r2SCAN+rVV10 predicts that C10H6Br4Cl2CoN2 (space group P-4b2, #117) has a hole effective mass along the c axis of 10 m₀.

r2SCAN predicts that Hf2FeAs2 (space group P6_3/mmc, #194) has a per-atom electron population of the occupied Hf(5d) states of 3.2, a hafnium 5d band centre (filled states only, Fermi level at zero) of -3.15 eV, a per-atom electron population of the occupied Fe(3d) states of 7.0, an iron 3d band centre (filled states only, Fermi level at zero) of -1.89 eV, a per-atom electron population of the occupied As(4s) states of 1.5 and an arsenic 4s band centre (filled states only, Fermi level at zero) of -12.32 eV.